Computed values

According to LDA, GeSe2 (I-42d) (-1.5% biaxial strain in the (110) plane, other dimensions held) (remark: doubtful: it relaxed to a cell whose proportions differ from the given one's by over 8%) has an elastic strain energy of 2.649 meV/atom and an average in-plane stress (tensile positive) of -1.167 GPa.

According to r2SCAN, a 2D sheet of ZrSiTe (+1% uniaxial strain along the shortest lattice vector) has an elastic strain energy of 1.262 meV/atom and a uniaxial stress as force per unit width (positive for tension) of 1.815 N/m.

At the r2SCAN level, Sn3Ge3Se5Te (P4mm) (-1.6% (001) biaxial strain) shows an elastic strain energy of 6.503 meV/atom and an average in-plane stress (tensile positive) of -2.482 GPa.

According to r2SCAN, MgRuCo2C (P4/mmm) (-3% biaxial strain in the (001) plane) (remark: doubtful) has an elastic strain energy of 29.69 meV/atom and an average in-plane stress (tensile positive) of -14.59 GPa.

According to r2SCAN, In2Y7Se3 (C2/m) (+3% (001) biaxial strain) has an elastic strain energy of 12.62 meV/atom and an average in-plane stress (tensile positive) of 2.376 GPa.

At the r2SCAN+D3(BJ)-ATM level, D019 AlTi3 ((11-20) biaxial strain, ε_∥ = +1%, ε_⊥ = 0) shows an elastic strain energy of 2.930 meV/atom and an average in-plane stress (tensile positive) of 2.840 GPa.

According to r2SCAN, chalcopyrite CdGeAs2 (I-42d) (-1.2% (100) biaxial strain) has an elastic strain energy of 2.110 meV/atom and an average in-plane stress (tensile positive) of -1.091 GPa.

According to r2SCAN, zircon-type VBiO4 (uniaxially strained by +2.25% along [001]) has an elastic strain energy of 4.520 meV/atom and an applied uniaxial stress (σ > 0 for tension) of 4.499 GPa.